Calculated properties

Formula, Space group, Case, Method, Remark, Result
TaWZr2S8, "P3m1, trigonal", -, r2SCAN+D3(BJ), -, cell length a 3.394 Å; unit cell dimension c 24.67 Å; mass density 5.423 g/cc; mean NN distance 2.503 Å
Ag3Sb2, Ibam, -, BEEF-vdW, doubtful: it includes the strain energy of another functional's geometry, formation energy per atom 0.15 eV atom⁻¹
WRuNi2, "I4/mmm, tetragonal", -, r²SCAN, -, cell volume per atom 12.5 Å^3/atom
C2H12B2N2, "P2_1/c, monoclinic", P = 2 GPa, HSE06+D3, -, calculated E_gap 7.64 eV
ZrSnPtS6, "P3m1, trigonal", -, LDA, -, calculated minimum direct band gap 1.193 eV
CuAgC8N6, Cm, -, GAM, doubtful: it includes the strain energy of another functional's geometry, formation energy per atom 0.37 eV atom⁻¹
Zr6MnSn2, "P-62m, hexagonal", -, PBEsol, -, electronic DOS in a window of about ±0.2 eV centered on the Fermi energy 1.091 states/eV per atom; Hill-averaged shear modulus G_H 42.90 GPa; modulus of elasticity (Hill average) 114.4 GPa; C11 170.2 GPa; C12 81.13 GPa; C13 98.73 GPa
Zr8OsRu, P-1, -0.8% uniaxial strain along [001], HISS, -, electronic DOS in a window of about ±0.2 eV centered on the Fermi energy 0.831 states/eV per atom
HfZrVS6, "R3, rhombohedral", -, MGGAC, -, net magnetization 0.11 Bohr magnetons per atom
CaLaAuCd, "F-43m, cubic", in the CaLaAuZn lattice, PBEsol, -, bulk elastic modulus 74 GPa
Pd3ZnO6, Cmmm, -1.5% uniaxial strain along [010], PET-OMAD-S (machine-learned potential), -, "ΔE vs. the undeformed cell 1.813 meV/atom; uniaxial stress (+ tensile, − compressive) -3.531 GPa"
InNi4, Immm, spins ferromagnetic, BLYP, -, calculated E_gap 0.00 eV
VCo3, "P6_3/mmc, hexagonal", "biaxial ε_∥ = -1.5%, (0001) plane", HSE06, -, calculated E_gap 0.00 eV
C4H3BrN2, "P2_1/c, monoclinic", P = 2 GPa, r2SCAN+D3(BJ), -, calculated E_gap 3.18 eV
FeCo3Ni4, "Immm, orthorhombic", -, PBEsol, -, electronic DOS in a window of about ±0.2 eV centered on the Fermi energy 1.100 states/eV per atom; spin polarization near the Fermi level -67.08 %; largest atomic spin magnetic moment 2.549 Bohr magnetons
AgSn2Sb, R-3m, -, vdW-DF3-opt2, -, electronic DOS in a window of about ±0.2 eV centered on the Fermi energy 0.426 states/eV per atom; average band velocity magnitude at E_F 9.488 10⁵ m/s
zirconium triselenide, -, "2D sheet, under an in-plane biaxial strain of +2.4%", r²SCAN, -, mean NN distance 2.546 Å; thickness between the outermost atoms 6.110 Å; shortest bond length from Zr to its first coordination sphere 2.749 Å; longest Zr–X distance (X = first-shell neighbor) 2.961 Å
Zr3S3Se2Te, P3m1, -, rev-vdW-DF2, -, electronic DOS in a window of about ±0.2 eV centered on the Fermi energy 0.217 states/eV per atom
CoGeSi, "P6_3/mmc, hexagonal", -, MACE-MPA-0 (machine-learned potential), -, C11 -26.23 GPa; C12 294.3 GPa; C13 50.17 GPa; C33 61.17 GPa; C44 -0.41 GPa
MgTaPd6, "P4/mmm, tetragonal", -, PBEsol, -, bulk elastic modulus 183 GPa
Fe7Pt2Ni5, P4/mmm, -, LDA, -, net magnetization 1.54 Bohr magnetons per atom
CaZnGa3, I-4m2, -, PBEsol, -, bulk elastic modulus 64 GPa
RuAgPtNiAl4, "Pmmm, orthorhombic", -, HSE06, -, cell volume per atom 13.7 Å^3/atom
Pt3Ni, P4/mmm, -, vdW-DF-C09, -, electronic DOS in a window of about ±0.2 eV centered on the Fermi energy 1.634 states/eV per atom; average band velocity magnitude at E_F 3.127 10⁵ m/s; spin polarization near the Fermi level -18.43 %; largest atomic spin magnetic moment 0.635 Bohr magnetons
wurtz-stannite AgCd2GaS4, -, uniaxially strained by -2.4% along [001], r²SCAN, -, electron band mass 0.17 mₑ
Co2PtAl3, P4/mmm, -, mBEEF, -, calculated E_gap 0.00 eV
Mo3Mn5, "P4/mmm, tetragonal", -, LDA (VWN), -, net magnetization 0.57 Bohr magnetons per atom
Cs4Sr2Cl4IBr3, Amm2, -, rSCAN, -, E_onset (α = 10 μm⁻¹) 5.791 eV; refractive index at 193 nm 2.140
Rh3PtAl4, "Pmmm, orthorhombic", -, PBEsol, -, cell volume per atom 13.4 Å^3/atom
Sr4SeTe3, Cmmm, -1.2% uniaxial strain along [100], GLLB-SC, -, calculated minimum direct band gap 3.552 eV
HfMnPd6, "P4/mmm, tetragonal", -, LDA, without LO-TO splitting, maximum zone-center phonon frequency (no LO-TO splitting) 223 cm⁻¹
Co2Pt, "P-3m1, trigonal", "biaxial ε_∥ = +1%, (0001) plane", r²SCAN, -, electronic DOS in a window of about ±0.2 eV centered on the Fermi energy 0.723 states/eV per atom; average band velocity magnitude at E_F 4.387 10⁵ m/s; spin polarization near the Fermi level -59.69 %; largest atomic spin magnetic moment 2.076 Bohr magnetons